We ran DFT (r2SCAN) on V2PtN in P63/mmc and found that its N quadrupolar coupling constant CQ (absolute value) is 0.029 MHz and its highest NQR transition frequency for N is 0.022 MHz.